Computed values

## reaction RhCl(CO)$_2$* + Si* → Rh(CO)$_2$* + SiCl* on the Rh(111) surface
rev-vdW-DF2 results
Rh-Cl separation at the saddle point for the dissociating bond: 2.34 angstrom
forming Cl-Si bond distance at the TS: 2.83 angstrom
imaginary frequency of the transition state (magnitude, rigid slab): 32 cm-1
Bader charge on the adsorbate in the transition state (net): 0.36 e
ΔZPE‡ (forward): -0.01 eV